{"formula": "trigonal plutonium trihydride (PuH3)", "sg": "P-3m1", "xc": "LDA", "electronic DOS in a window of about ±0.4 eV centered on the Fermi energy [states/eV per atom]": 1.298, "highest spin moment of any atom [μB]": 3.854}
{"formula": "Ti2Ga3", "sg": "P4/m", "case": "(110) surface, 4.4 Å film", "xc": "HSE06", "electronic DOS in a window of about ±0.2 eV centered on the Fermi energy [states/eV per atom]": 0.538}
{"formula": "rhombohedral Al3Ga3In2N8", "sg": "R3m", "xc": "r²SCAN", "heat of formation [eV atom⁻¹]": -0.50}
{"formula": "tetragonal NiYP2", "sg": "I-4m2", "xc": "PBEsol+DMFT", "largest persistent d-electron local moment in the paramagnet [μB]": 0.008, "maximum short-time (τ = 0) d-shell moment [μB]": 0.985}